Simulation summary

| crystal | space group | case | functional | electron effective mass [mₑ] | experiment |
|---|---|---|---|---|---|
| rhombohedral ordered YSc₀.₅Ga₀.₅N₂ | R3̄m | - | TPSS | 0.30 | - |
| cubic perovskite CsCdBr₃ | Pm3̄m | on the lattice of CsGeBr3 | LDA (VWN) | 0.12 | - |
| orthorhombic ZrSi₃O₈ | Immm | - | LAK | 1.00 | - |
| trigonal ordered MoS₁.₂₅Se₀.₇₅ | P3m1 | -2.4% biaxial strain in the (0001) plane | SCAN | 0.62 | - |
| CsScMo2O8 | P-3m1 | - | DFT (PBE) | 1.18 | - |
| cubic K₂SnBr₆ | - | on the lattice of K2SeBr6 | DFT (PBEsol) | 0.25 | - |
| Sr2GaTaO6 | Fm-3m | - | DFT (PBEsol) | 1.05 | - |
| rhombohedral La₂PbHfO₆ | R3̄ | - | DFT (PBE) | 2.13 | - |
| YAlN2 | R-3m | - | DFT (PBEsol) | 0.31 | - |
| CsLiCdF4 | P4/mmm | on the lattice of CsLiCoF4 | r²SCAN+rVV10 | 0.56 | - |
| HfZrGe2O8 | Pmm2 | - | DFT (PBE) | 0.27 | - |
| TaNbO5 | Cm | -2.25% biaxial strain in the (001) plane, other dimensions held | DFT (PBE) | 0.79 | - |
| trigonal ordered Ge₀.₁₂₅Si₀.₈₇₅C | P3m1 | -1.5% uniaxial strain along [0001] | GFN1-xTB (tight binding) | 0.55 | - |
| monoclinic Ge₃Hf₃N₈ | C2 | - | DFT (PBEsol) | 0.61 | - |
| 21R-SiC | - | +1.5% uniaxial strain along [0001], other dimensions held | PBE+D3(BJ) | 0.52 | unstrained SiC (6H, P63mc): electron mass 0.61 m_e |
| tetragonal Sr₂TiSnO₆ | I4/m | +1% uniaxial strain along [001] | DFT (PBE) | 0.57 | - |
| trigonal ordered In₀.₂₅Ga₀.₇₅N | P3m1 | - | PBE+D3(BJ) | 0.12 | - |
| tetragonal Zr₃SiO₈ | P4/mmm | on the lattice of Zr3TiO8 | DFT (PBE) | 0.29 | - |
| tetragonal NaAg₂PS₄ | P4̄2₁m | - | DFT-LDA | 0.25 | - |
| rhombohedral Y₂ScBiO₆ | R3 | - | DFT (PBEsol) | 3.95 | - |
| orthorhombic ordered In₀.₈Al₀.₂P | Imm2 | -0.8% biaxial strain in the (100) plane | rVV10 | 0.07 | - |
| Sc3In2N5 | Immm | - | DFT (PBE) | 0.30 | - |
| monoclinic BaZr₂O₅ | C2/m | - | DFT (PBEsol) | 1.17 | - |
| trigonal Cd₆SeSTe₄ | P3 | - | DFT-LDA | 0.05 | - |